Formula  Space group  Case  Functional  Result  measured
Co5Se8  F-43m, No. 216  -  SevenNet-l3i5 (machine-learned potential)  bulk modulus B 51 GPa  -
SnCuRhTi(110) slab  F-43m, No. 216  8.8 Å thick film  DFT-r2SCAN  nearest-neighbor distance averaged over all atoms 2.583 Å; geometric slab thickness excluding atomic radii 7.626 Å; minimum distance between any two atoms 2.548 Å  -
MgHg2ZnTe4  R3m  (11-20) surface, 4.5 Å film  DFT-HSE06  ionization potential (IP) 5.75 eV  -
ordered WSe0.5Te1.5  P2/m, No. 10  ultrathin sheet, number of layers: 4  rev-vdW-DF2  electron affinity (EA) 3.65 eV  -
YNi4Ga2Al  R-3m  (11-20) surface, 8.0 Å film  DFT-HSE06  electronic density of states near the Fermi level (within about 0.2 eV) 0.435 states/eV per atom  -
face-centered cubic Pt  -  -  DFT-PBEsol  electronic density of states near the Fermi level (within about 0.4 eV) 1.520 states/eV per atom; G_VRH 66.06 GPa; Young's modulus E in the Hill approximation 184.2 GPa; elastic stiffness c11 360.3 GPa; elastic stiffness c12 254.8 GPa; elastic stiffness c44 76.83 GPa  shear modulus 61 GPa (fcc), Young's modulus 165 GPa (fcc, 298 K, annealed), C11 347 GPa (cubic, single crystal, 298 K), C12 251 GPa (fcc), C44 76.5 GPa (fcc)
Cd3SeTe2  Cc  (010) surface, 13.5 Å film  HISS  ionization potential (IP) 6.11 eV  -
Zr6Hf18N11F  Cm, No. 8  -  HISS  electronic density of states near the Fermi level (within about 0.4 eV) 0.405 states/eV per atom  -
Pd3ZrGe2  Pmc21, No. 26  point defect Al_Ge (next to 8 Pd and 1 Zr), 1 out of 8  DFT-r2SCAN  cell length a 3.678 Å; unit-cell parameter b 7.867 Å; cell parameter along the c axis 6.818 Å; mean dopant–neighbour distance over the 9 closest atoms 2.676 Å; per-atom volume change ΔV/V0 -0.201 %  -
VHf2C3(10-10) slab  P-3m1, No. 164  8.2 Å thick film  PBEsol+DMFT  highest long-lived on-site d-electron moment in the paramagnetic (PM) phase 0.205 μ_B; highest instantaneous on-site magnetic moment of the d electrons 1.782 μ_B; m*/m_band 1.092  -
In4IrLa(001) slab  Pmma, No. 51  14.9 Å thick film  DFT-r2SCAN  γ_surf 0.91 J/m^2  -
ordered MgSe0.5Te0.5  R3m, No. 160  point defect S_Se, 1 out of 16  GW (G₀W₀@r2SCAN)  calculated maximum gap around the Fermi energy 3.129 eV; calculated gap between the highest occupied and lowest unoccupied levels 3.129 eV  -